First-principles data

Within B3LYP-D4/C-PCM with no outer waters, the monoanion [Ag(NO3)(OH)]⁻ in water solution (linear, singlet, ligand bound by 1 O; ligand, in any protonation state: nitrate) is found to have a bond length from Ag to the ligand's O of 2.167 Å and a bond length from Ag to hydroxide of 2.078 Å.